1. MoRuP (space group P-62m, #189): r²SCAN magnitude of C_Q(Ru) 53.1 MHz, highest Ru NQR frequency 15.9 MHz
2. InZrS2 (space group R3m, #160): r²SCAN magnitude of C_Q(Zr) 9.58 MHz, highest Zr NQR frequency 2.87 MHz
3. Sc2Co5B4 (space group Fmmm): r²SCAN magnitude of C_Q(B) 0.907 MHz, highest B NQR frequency 0.493 MHz
4. KGdGeS4 (space group P21, #4): r2SCAN+rVV10 magnitude of C_Q(Gd) 241 MHz, highest Gd NQR frequency 129 MHz, V_zz(Ge) -2.90 ×10²¹ V/m², Ge-site field-gradient asymmetry parameter 0.71, magnitude of C_Q(Ge) 13.7 MHz, highest Ge NQR frequency 2.19 MHz